Computed values

With HSE06, we obtain for Mn on the Ti site (6-fold site) in Ti3Ni4Si4 (space group C2/m) (1 in 9) (remark: doubtful: the moment doesn't fit the electron count, so bands are partly filled on this k-mesh) a calculated energy gap between occupied and unoccupied states of 0.000 eV, a total magnetization of the cell of 3.333 Bohr magnetons and a largest single-site spin moment (m_max) of 4.004 Bohr magnetons. With PBEsol, we obtain for In on the Mo site (site 3 of 3) in a sheet of TaMo3ReS10 (1 in 6) a calculated energy gap between occupied and unoccupied states of 0.000 eV. Calculations on a neutral In vacancy (site 6 of 6) in In6P3As2Sb (space group P1) (36-atom cell) with WC yield a calculated energy gap between occupied and unoccupied states of 0.000 eV. Calculations on a neutral Ga-on-P antisite in GaAlPSb (space group P2/m) (32-atom cell) with optB88-vdW yield a calculated energy gap between occupied and unoccupied states of 0.000 eV. Calculations on a neutral C vacancy defect in Si5CGe4 (space group I-4) (40-atom cell) with GFN1-xTB (tight binding) yield a calculated energy gap between occupied and unoccupied states of 0.000 eV. Calculations on Ta on the vanadium site (4-fold site) in Sc2VO5 (space group I-4) (1 in 5) with HSE12 yield a calculated energy gap between occupied and unoccupied states of 0.668 eV, a total magnetization of the cell of 5 Bohr magnetons and a largest single-site spin moment (m_max) of 1.028 Bohr magnetons. Calculations on Ga on the Ge site in stannite-type Cu2ZnGeTe4 (1 in 5) with LDA yield a calculated energy gap between occupied and unoccupied states of 0.000 eV. With PBEsol, we obtain for a neutral Sn-on-Se antisite (site 1 of 3) in Pb4Sn2Se3Te3 (space group P1) (24-atom cell) a calculated energy gap between occupied and unoccupied states of 0.000 eV. Calculations on Pu on the U site in UH2O4 (space group Cmce) (1 in 8) with DD-RSH-CAM yield a calculated energy gap between occupied and unoccupied states of 5.189 eV, a total magnetization of the cell of 2 Bohr magnetons and a largest single-site spin moment (m_max) of 1.790 Bohr magnetons. Calculations on Co substituting for In in zinc-blende InP (space group F-43m) (1 in 16) with HSE06 yield a calculated energy gap between occupied and unoccupied states of 0.000 eV and a largest single-site spin moment (m_max) of 2.290 Bohr magnetons. Calculations on Ir on the Ru site in SrRu2O6 (space group P-31m) (1 in 6) with HSE06 yield a calculated energy gap between occupied and unoccupied states of 1.823 eV, a total magnetization of the cell of 1 Bohr magnetons and a largest single-site spin moment (m_max) of 1.743 Bohr magnetons. With PBEsol+U, we obtain for In3AlAs4 (space group Pm) a calculated energy gap between occupied and unoccupied states of 0.041 eV. With HSE06, we obtain for Zn on the B site (site 3 of 4) in YMoB4 (space group Pbam) (1 in 32) a calculated energy gap between occupied and unoccupied states of 0.000 eV. With HSE06, we obtain for a neutral In vacancy in Mg2CuInSe4 (space group Cm) (32-atom cell) (remark: doubtful: the moment doesn't fit the electron count, so bands are partly filled on this k-mesh) a calculated energy gap between occupied and unoccupied states of 0.000 eV, a total magnetization of the cell of 2.25 Bohr magnetons and a largest single-site spin moment (m_max) of 0.366 Bohr magnetons. With optB88-vdW, we obtain for Bi on the Te site (site 3 of 3) in Hg5SSeTe3 (space group Cm) (1 in 9) a calculated energy gap between occupied and unoccupied states of 0.000 eV. Calculations on Ni on the Ir site in Mg2IrInO6 (space group R3) (1 in 4) with HSE06 (remark: not the ground state) yield a calculated energy gap between occupied and unoccupied states of 0.000 eV, a total magnetization of the cell of 7 Bohr magnetons and a largest single-site spin moment (m_max) of 1.400 Bohr magnetons. With HSE06+D3(BJ), we obtain for P on the Se site (site 1 of 3) in Sn2PtS3Se3 (space group P3m1) (1 in 12) a calculated energy gap between occupied and unoccupied states of 0.000 eV, a total magnetization of the cell of 1 Bohr magnetons and a largest single-site spin moment (m_max) of 0.238 Bohr magnetons. With HSE06, we obtain for Li on the Na site in juangodoyite Na2CuC2O6 (space group P2_1/c) (1 in 8) a calculated energy gap between occupied and unoccupied states of 3.727 eV, a total magnetization of the cell of 4 Bohr magnetons and a largest single-site spin moment (m_max) of 0.747 Bohr magnetons. Calculations on Pb8Sn2S5Se5 (space group P-1) with optB86b-vdW yield a calculated energy gap between occupied and unoccupied states of 0.019 eV. Calculations on Bi substituting for Se (site 1 of 4) in Zn3Se2Te (space group P3m1) (1 in 16) with HSE06 yield a calculated energy gap between occupied and unoccupied states of 0.000 eV. With DD-r2SCANH, we obtain for YCd2BiO6 (space group R3) a calculated energy gap between occupied and unoccupied states of 3.300 eV. Calculations on a neutral Si vacancy defect (site 2 of 7) in SnGe4Si7 (space group P3m1) (36-atom cell) with PBE0 (remark: doubtful: the moment doesn't fit the electron count, so bands are partly filled on this k-mesh) yield a calculated energy gap between occupied and unoccupied states of 0.000 eV, a total magnetization of the cell of 1 Bohr magnetons and a largest single-site spin moment (m_max) of 0.142 Bohr magnetons. With HSE06, we obtain for Ni on the Al site in double perovskite strontium aluminum niobate (1 in 4) a calculated energy gap between occupied and unoccupied states of 0.000 eV, a total magnetization of the cell of 1 Bohr magnetons and a largest single-site spin moment (m_max) of 1.198 Bohr magnetons. With HSE06, we obtain for Si on the P site (site 1 of 2) in Al5P2As2Sb (space group R3m) (1 in 8) a calculated energy gap between occupied and unoccupied states of 0.000 eV. With LDA, we obtain for Mg7ReP4N12 (space group P1) (far pair) a calculated energy gap between occupied and unoccupied states of 0.157 eV. With PBEsol, we obtain for Sr on the K site (site 2 of 2) in K2PbHgCl6 (space group R3) (1 in 6) a calculated energy gap between occupied and unoccupied states of 0.000 eV. Calculations on I on the Se site in yttrium selenide fluoride (space group P6_3/mmc) (1 in 8) with HSE06 yield a calculated energy gap between occupied and unoccupied states of 0.000 eV. With r2SCAN, we obtain for Ir on the Si site (site 2 of 3) in barium silicide (space group Pnma) (1 in 16) a calculated energy gap between occupied and unoccupied states of 0.000 eV. With DD-r2SCANH, we obtain for Ca on the Lu site in scheelite-type lutetium vanadate (space group I4_1/a) (1 in 4) a calculated energy gap between occupied and unoccupied states of 0.000 eV, a total magnetization of the cell of 1 Bohr magnetons and a largest single-site spin moment (m_max) of 0.160 Bohr magnetons. With MGGAC, we obtain for B substituting for Si in In2Si2O7 (space group C2/m) (1 in 8) a calculated energy gap between occupied and unoccupied states of 1.313 eV. Calculations on a neutral Ba vacancy defect in BaMnPtO6 (space group P312) (54-atom cell) with r2SCAN yield a calculated energy gap between occupied and unoccupied states of 0.000 eV. Calculations on Co on the Zn site (site 1 of 2) in zinc diarsenide (space group P2_1/c) (1 in 8) with PBEsol (remark: doubtful: the moment doesn't fit the electron count, so bands are partly filled on this k-mesh) yield a calculated energy gap between occupied and unoccupied states of 0.000 eV.